First-principles data

Formula, Symmetry, System, Theory, Density of states within about 0.2 eV of the Fermi level [states/eV per atom]
Al2C(11-20) surface, P-3m1, 6.2 Å thick layer, MVS, 0.137